DFT-HSE06 run on α-Al2O3 [No. 167], nearest-neighbor Ge_Al–Zr_Al pair, charge +1, spin 1/2, about C3 symmetry, nucleus: Zr with 6 O at 2.04 to 2.08 Å, part of the defect, 2.74 Å from the atom with the most spin (remark: this charge is never the stable one; the isotropic part is numerically unsure by about 3 MHz; the isotropic part lacks core polarization) finished: principal ⁹¹Zr hyperfine value (smallest in size) = 9.21 MHz, principal ⁹¹Zr hyperfine value (middle in size) = 14.5 MHz, principal ⁹¹Zr hyperfine value (largest in size) = 14.5 MHz
DFT-HSE06 run on zircon (ZrSiO4), nearest-neighbor F_O–La_Zr pair, charge -1, spin 1/2, about Cs symmetry, nucleus: Zr with 7 O at 2.14 to 2.35 Å and 1 F at 2.38 Å, with the most spin (remark: hardly checked against measurements for such a metal; this charge is never the stable one; much of the isotropic part may be the PAW potential's error; the isotropic part is numerically unsure by about 3 MHz; the orbital term is left out, and may be large; the isotropic part lacks core polarization) finished: principal ⁹¹Zr hyperfine value (smallest in size) = 146 MHz, principal ⁹¹Zr hyperfine value (middle in size) = 147 MHz, principal ⁹¹Zr hyperfine value (largest in size) = 229 MHz
DFT-HSE06 run on HfZrO4 [Pc], Al on Hf's site next to Si on Hf's site, polar orthorhombic phase, Hf and Zr in alternate (001) planes, charge 0, spin 1/2, about C1 symmetry, nucleus: Zr with 7 O at 2.05 to 2.32 Å, 3.44 Å from the atom with the most spin (remark: a lower, rearranged state exists; the isotropic part is numerically unsure by about 3 MHz; the isotropic part lacks core polarization) finished: principal ⁹¹Zr hyperfine value (smallest in size) = 2.90 MHz, principal ⁹¹Zr hyperfine value (middle in size) = 3.75 MHz, principal ⁹¹Zr hyperfine value (largest in size) = 4.14 MHz
DFT-HSE06 run on wurtzite AlN [P63mc], Zr on Al's site next to interstitial H, charge -1, spin 1/2, about Cs symmetry, nucleus: Zr with 1 H at 1.85 Å and 5 N at 2.09 to 2.81 Å, part of the defect and with the most spin (remark: hardly checked against measurements for such a metal; much of the isotropic part may be the PAW potential's error; the isotropic part is numerically unsure by about 3 MHz; the orbital term is left out, and may be large; the isotropic part lacks core polarization) finished: principal ⁹¹Zr hyperfine value (smallest in size) = 39.7 MHz, principal ⁹¹Zr hyperfine value (middle in size) = 72.3 MHz, principal ⁹¹Zr hyperfine value (largest in size) = 93.9 MHz
DFT-HSE06 run on monoclinic ZrO2, nearest-neighbor Ga_Zr–Ge_Zr pair, charge 0, spin 1/2, about C1 symmetry, nucleus: Zr with 7 O at 2.09 to 2.25 Å, 3.36 Å from the atom with the most spin (remark: a lower, rearranged state exists; the isotropic part is numerically unsure by about 3 MHz; the isotropic part lacks core polarization) finished: principal ⁹¹Zr hyperfine value (smallest in size) = 4.18 MHz, principal ⁹¹Zr hyperfine value (middle in size) = 4.47 MHz, principal ⁹¹Zr hyperfine value (largest in size) = 4.98 MHz
DFT-HSE06 run on quartz (SiO2) [No. 154], nearest-neighbor Ge_Si–Zr_Si pair, charge -1, spin 1/2, about C1 symmetry, nucleus: Zr with 5 O at 1.92 to 2.57 Å, part of the defect, 3.15 Å from the atom with the most spin (remark: a lower, rearranged state exists; the isotropic part is numerically unsure by about 3 MHz; the isotropic part lacks core polarization) finished: principal ⁹¹Zr hyperfine value (smallest in size) = -2.46 MHz, principal ⁹¹Zr hyperfine value (middle in size) = -2.71 MHz, principal ⁹¹Zr hyperfine value (largest in size) = -3.46 MHz